Computed values

[DFT (r2SCAN)] SmAc3Be4O10 in P1 (remark: 4f moments left out): net magnetic moment = 0.00 μB/atom
[r2SCAN+rVV10] KBe4AlAsP3 in Imm2: net magnetic moment = 0.00 μB/atom